Simulation summary

With r²SCAN+rVV10, we obtain for a (101)-oriented surface of SrPdPtAs₂ (strontium palladium platinum arsenide) [P2₁/c] a workfunction of 4.05 eV.

With DFT-r2SCAN, we obtain for InGa₂AlO₆ (indium gallium aluminum oxide) [Cm] a cell volume per atom of 11.0 Å^3/atom.

With DFT-r2SCAN, we obtain for NiAuF₆ (nickel gold fluoride) [P1̄] a site magnetic moment (max.) of 1.54 μ_B, a net magnetization of 0.12 T and a FM stabilisation energy against the most favourable competing order of 7 meV per magnetic atom.

Calculations on a (100)-oriented surface of rock-salt baria [Fm3̄m] with DFT-r2SCAN yield an ionisation energy of 3.21 eV. Experimentally, BaO (Fm-3m) has an ionisation energy of 5 eV (photoemission threshold).

Calculations on Ga₂AlP₃ (gallium aluminum phosphide) [I4̄m2] with DFT-HSE06 yield a calculated energy band gap of 2.27 eV.

With DFT-r2SCAN, we obtain for Ba₂HfS₄ (barium hafnium sulfide) [I4/mmm] a D_calc of 4.99 g/cc, an energy relative to competing phases of -3 meV per atom and a cohesive energy Ec of 5.42 eV/atom.

Calculations on HoNO₄ [Aem2] with rev-vdW-DF2 yield an E_f of -1.81 eV/atom.

Calculations on RbBiTe₂ (rubidium bismuth telluride) [R3̄m] with perturbation theory (r²SCAN) yield an electronic contribution to the dielectric constant as entered in AMSET of 10.0.

With DFT-r2SCAN, we obtain for NbWB₂ (niobium tungsten boride) [Amm2] an avg. imaginary dielectric constant from band-to-band transitions (800–2500 nm) of 33.8, a volume-normalized absorption cross-section of a small spherical particle in water, averaged over λ = 700–1350 nm of 4.8 μm² per μm³ and a volume-normalized absorption cross-section of a small spherical particle in water, averaged over λ = 400–700 nm of 14.8 μm² per μm³.

With DFT-r2SCAN, we obtain for Ti2NbAl [Cmcm] a bulk modulus B of 134 GPa.

With DFT-r2SCAN, we obtain for Ca₃ZnGe₃ (calcium zinc germanide) [Imm2] a cell volume per atom of 23.7 Å^3/atom.

Calculations on CdCuISe [Pna2₁] with r²SCAN+rVV10 yield an E_f of -0.42 eV/atom.

Calculations on a (011)-oriented surface of intermetallic Rb₃Tl₃Bi₂ [Cmcm] with DFT-r2SCAN yield an ionisation energy of 3.37 eV.

With strained cells' stresses (r²SCAN), we obtain for S₃SeZn₄ [I4̄2m] (temperature: 900, bands: hse06, carriers: electrons, doping: 19) a longitudinal elastic constant supplied to AMSET of 121 GPa.

Calculations on BaLaGa₃O₇ (barium lanthanum gallium oxide) [Cmm2] with DFT-r2SCAN yield a κph,a (300 K, r2SCAN BTE) of 1.97 W/mK, a b-axis κl at T = 300 K obtained by solving the BTE with the r²SCAN functional of 1.68 W/mK, a c-axis lattice thermal conductivity at 300 K from the Boltzmann transport equation with r2SCAN of 1.82 W/mK, a mean free path above which phonons carry half of the heat at 300 K (Boltzmann transport, r²SCAN) of 17.6 nm, a κL (avg., isotopically pure, 300 K, r2SCAN-BTE) of 1.83 W/mK and a relative weight of four-phonon processes in the scattering of heat-conducting phonons at 300 K (r2SCAN Boltzmann transport) of 17.9 %.

Calculations on Ge₂Sb₃Si [C2/m] (temperature: 300, mass of: Sb, mass: 74.9) with Boltzmann equation in r²SCAN+D4, with Sb's mass set to 74.9 yield a directionally averaged κL at 300 K from the r2SCAN phonon BTE with one element's mass altered of 10.39 W/mK, a largest principal value of the r2SCAN BTE lattice thermal conductivity tensor at 300 K with the mass of one element artificially altered of 19.41 W/mK, a lattice thermal conductivity along the least conductive direction at 300 K (BTE, r2SCAN, one element's atomic mass modified) of 2.35 W/mK, a lattice thermal conductivity anisotropy κ_max/κ_min at 300 K with one element's mass changed (BTE, r2SCAN) of 8.28, an isotopically pure average lattice thermal conductivity at 300 K (r2SCAN, BTE, one element's mass changed) of 10.80 W/mK and a mean phonon Γ/ω at 300 K (r2SCAN BTE, atomic mass of one species altered) of 0.60 %.

With AMSET (on r²SCAN's bands), we obtain for Na2MgSiO4 [Pc] an electron drift mobility in the photodiode of 39.8 cm²/(V s) and a photodiode hole mobility μh of 0.7 cm²/(V s).

Calculations on TiTaN (titanium tantalum nitride) [P4/nmm] (double counting: following, bands: r2scan, kelvin: 600, wavelength: 5000) with r²SCAN+DMFT at 600 K with no U on the anions yield a paramagnetic gap from the DMFT optics calculation of 0.0 eV, a reflectance at a wavelength of 5000 nm from dynamical mean-field theory of 89 %, an optical absorption coefficient α at λ = 5000 nm (DMFT) of 35.6 per μm, a DMFT optical spectral weight below 0.5 eV relative to band theory of 95 %, an α_sol (flat surface, DMFT) of 39.5 % and a T_vis of a 10 nm metal film from DMFT of 27 %.

Calculations on Ag₂Ga₂S₃Se [C2] (temperature: 600, bands: hse06, carriers: holes, doping: 19) with r²SCAN's bands fitted to HSE06's (without spin-orbit coupling) yield a HSE06 bandgap used in the calculation of 2.03 eV.

Calculations on ScAl₂Ge (scandium aluminum germanide) [I4/mmm] with DFT-r2SCAN yield a bulk modulus B of 93 GPa.

With r²SCAN with the coupling to phonons, we obtain for EuGe2-type calcium disilicide [P3̄m1] a γ (r2SCAN) of 1.34 mJ/(mol K²).

Calculations on ScZr4N4 [I4/m] with G₀W₀@r²SCAN yield an inelastic lifetime τ of 2 eV electrons in the G0W0 approximation of 6.7 fs, a single-shot GW inelastic MFP of excited electrons at 2 eV of 2.9 nm, a single-shot GW inelastic MFP of excited electrons at 5 eV of 0.5 nm, a τh at 2 eV (G₀W₀) of 5.1 fs and a hole λ_inel (2 eV, G₀W₀) of 1.6 nm.

Calculations on spinel tritin tetranitride with r²SCAN+rVV10 yield a cell volume per atom of 13.1 Å^3/atom.

Calculations on a (112)-oriented surface of intermetallic NdZnGa₃ [I4̄m2] with DFT-r2SCAN yield a workfunction of 4.11 eV.